Computed values

tetragonal Li<sub>4</sub>SrSe<sub>2</sub>I<sub>2</sub> in P4/mmm, no. 123, uniaxially strained by +2% along [110], zero transverse strain / GGA-PBE / CBM effective mass: 0.57 m₀
Ga2SSeTe, 2D form / GGA-PBE / D(E) averaged from about 0.2 eV below to about 0.2 eV above E<sub>F</sub>: 0.248 states/eV per atom